DFT results

## NiSi in Pnma, vacancy-mediated Si self-diffusion jump, hop length 2.64 Å, hop vector (-0.36, -0.5, -0.17) in units of the lattice vectors a, b, c
RPBE + a wind-force scattering model results
remark: the same calculation in r2SCAN missed its lab check; its sign is often wrong in transition metals
electron-wind coefficient K, the wind's effective charge times the resistivity (negative if pushed along the electron flow) (current along the jump): -76 μΩ cm

## amorphous In-Ga-Zn oxide (In:Ga:Zn = 1:1:4), O atom (bonded to 1 In, 1 Ga and 1 Zn; 3.26 Å from the defect) at interstitial H (charge -1; as a hydroxyl; nearest metals Zn at 2.3 Å, In at 2.6 Å, Ga at 2.7 Å, In at 2.8 Å and Ga at 2.8 Å)
r²SCAN results
remark: such values missed their lab check; a learned potential made the glass; it may ionize in a larger cell; metals trap two of the electrons, and in HSE06 such forms are almost never as stable as charge +1
quadrupole coupling C_Q of ¹⁷O: 4.42 MHz
field-gradient asymmetry η: 0.55

## low-density amorphous InGaZnO4 (mass density 5.53 g/cm³) containing an Cl_i defect, EF = E_CBM, with respect to ½Cl2, site geometry at charge -1: chloride ion, d(Cl–Zn) = 2.28 and 2.63 Å
HSE results
remark: a learned potential made the glass; not checked against measurements; one site in one model
formation energy (charge -1): -0.89 eV

## Sr3Rh8B6 in Fmmm, crystal structure from r²SCAN, cell edges a, b, c in order of increasing length
LAK + Boltzmann transport with a constant mean free path results
remark: the same calculation in r2SCAN missed its lab check
apparent carrier density from the size of the mean Hall coefficient at 295 K: 1.48 ×10²² cm⁻³
Hall mobility at 295 K per nm of mean free path: 1.84 cm²/(V s)